DFT results

- NdPt3B (space group P4mm, #99): r2SCAN meta-GGA bulk modulus B 186 GPa
- Lu5Co3 (space group P4/ncc, #130): DFT (PBEsol) bulk modulus B 84 GPa
- ZnMnSe2 (space group I-42d, #122): r2SCAN meta-GGA bulk modulus B 58 GPa [expt.: Zn0.5Mn0.5Se (alloy): bulk modulus 55 GPa (ultrasonic)]
- ZnInPS (space group R3m, #160): r2SCAN+rVV10 bulk modulus B 72 GPa
- W5Mo4Re3C12 (space group P-6): r2SCAN meta-GGA bulk modulus B 402 GPa
- V4SiC2 (space group Cmcm): r2SCAN meta-GGA bulk modulus B 242 GPa
- Lu2Hf2N3 (space group C2/m, #12): r2SCAN meta-GGA bulk modulus B 179 GPa
- MgAl3NOF12 (space group R3m, #160): r2SCAN+rVV10 bulk modulus B 63 GPa